First-principles data

Compound; System; Functional; Remark; Infrared intensity (per cell, field normal to the surface) [km/mol]
low-cristobalite SiO2(101) (NH2 coverage: 4.9 nm⁻²); "band of the rock of NH2 bonded to Si (mixed with the motion of the slab's own bonds; Si-N stretch of NH2 bonded to Si; 4 modes per cell) at the reacting site after the step N-H* + HfCl4 → N-HfCl3* + HCl, in-plane cell area of 1.6 nm²"; DFT-PBEsol; "not checked against measurements; one of several forms of this termination; the product may have lower forms"; 68